Calculated properties

tetragonal Zn3IrAu2 (#123) by MACE-MPA-0 (machine-learned potential) -> volume per atom 15.4 Å³ per atom
hexagonal NaYO2 (sodium yttrium oxide) (#194), +2% [11-20] uniaxial strain by r²SCAN -> energy relative to the unstrained structure 3.526 meV per atom, uniaxial stress (tension positive) 3.988 GPa
rock salt gallium(III) phosphide (#225) by GAM -> DOS near EF (about ±0.4 eV) 0.485 states/eV per atom, frequency of the highest optical mode at Γ in the computed cell 248.3 cm-1
cubic Gd3ScC (#221) by PBEsol -> DOS near EF (about ±0.2 eV) 1.479 states/eV per atom, degree of spin polarisation around EF 11.68 %, isotropic shear modulus μ (Hill approximation) 31.31 GPa, Hill Young's modulus EH 80.10 GPa, second-order elastic constant C11 102.5 GPa, second-order elastic constant C12 39.42 GPa
omega-iron (#191) by r²SCAN -> minimum optical phonon frequency ω_min at the Γ point (imaginary modes negative) -130.9 cm-1
tetragonal CaZn3O4 (#115) by r²SCAN -> volume per atom 13.1 Å³ per atom
rhombohedral Ge3Sb2SeTe5 (#160) by vdW-DF3-opt1 -> volume per atom 28.3 Å³ per atom
tetragonal MoGaSb (#107) by PBEsol -> second-order elastic constant C13 87.96 GPa, second-order elastic constant C33 282.5 GPa, second-order elastic constant C44 131.2 GPa, isotropically averaged Drude plasma energy 1.829 eV, ωp (basal plane) 1.707 eV, intraband plasma frequency ωp (E ∥ c) 2.051 eV
trigonal NbMo3CN3 (#156) by r²SCAN -> calculated density 8.765 g cm⁻³, ⟨dNN⟩ 2.182 Å, cell length a 2.891 Å, c 11.38 Å, mean distance d_avg of the 6 nearest atoms from the Nb site 2.196 Å
tetragonal Ta2NbRu (#123), biaxially strained by -2.25% in the (100) plane, cell otherwise fixed by r²SCAN -> DOS near EF (about ±0.2 eV) 0.466 states/eV per atom, mean magnitude of the group velocity on the Fermi surface 5.922 10⁵ m/s, energy relative to the unstrained structure 28.68 meV per atom, average in-plane stress (σxx + σyy)/2 (tensile > 0) -12.94 GPa
orthorhombic Mn4Zn3GaGe4 (#38) by PBEsol -> net magnetic moment μ 0.66 Bohr magnetons per atom
CuPt-ordered In0.5Ga0.5As (#160) by r²SCAN (remark: without LO-TO splitting) -> top zone-centre optical mode 248 cm-1
MgZn5CdSe7 (Cm) by HSE06 -> volume per atom 24.4 Å³ per atom
ZnNiGaAl (P4mm) by SCAN -> volume per atom 13.2 Å³ per atom
Pd2Cu3In (P-62m) by rSCAN -> DOS near EF (about ±0.2 eV) 0.349 states/eV per atom
tetragonal HfNb2N (#129), biaxially strained by +3% in the (001) plane by r²SCAN -> energy relative to the unstrained structure 22.67 meV per atom, average in-plane stress (σxx + σyy)/2 (tensile > 0) 7.522 GPa